Computed values

monoclinic AsIn<sub>2</sub>P (Cm) by LDA => average volume per atom 26.2 Å^3/atom